Crystal & Space group & Case & Method & Remark & Result \\
\hline
ZrMoWO8 & Cm & -1.5% uniaxial strain along [010] & SevenNet-0 (machine-learned potential) & - & cell volume per atom 18.1 Å³ per atom \\
LaLuO3 & #156 & under uniaxial strain of -0.75% in the [11-20] direction & PBEsol & - & strain energy per atom 0.059 meV/atom; uniaxial normal stress (compression negative) -0.158 GPa \\
C8H6N2S6 & P21/c & at 1.5 GPa & PET-OMat-S+D3(BJ) (machine-learned potential) & - & lowest zone-center optical phonon frequency (negative if imaginary) 59.14 cm-1 \\
C14H14N4O6 & #2 & at a pressure of 6 GPa & evGW@r2SCAN & - & theoretical lowest direct band-gap energy E_dir 5.166 eV \\
Rb2TeAt6 & #87 & - & HSE06 & - & theoretical lowest direct band-gap energy E_dir 1.944 eV; hole conductivity effective mass (directional harmonic mean) 0.776 mₑ \\
NbMoRuCo3 & #160 & - & PBEsol & - & cell volume per atom 12.7 Å³ per atom \\
Ti2PtNiSi2 & #160 & - & RPA@r2SCAN & - & E_f -0.79 eV atom⁻¹ \\
Hf3Ge2SiN8 & R3m & - & r²SCAN & - & cell volume per atom 11.4 Å³ per atom \\
Ti2Pt6B & #225 & - & PBEsol+DMFT & - & max. long-lived d moment (PM state) 0.647 μ_B; largest equal-time local magnetic moment of any d shell 1.662 μ_B; quasiparticle mass enhancement 1.288 \\
AuAsSe & #11 & at a pressure of 4.5 GPa & mBEEF & - & theoretical energy gap 0.00 eV \\
ScAgZnAl & #216 & - & HSE12 & - & cell volume per atom 17.2 Å³ per atom \\
C6H4BBrO2 & C2/c & -2.25% biaxial strain in the (001) plane, other dimensions held & TASK & doubtful & hole conductivity effective mass (directional harmonic mean) 3.311 mₑ \\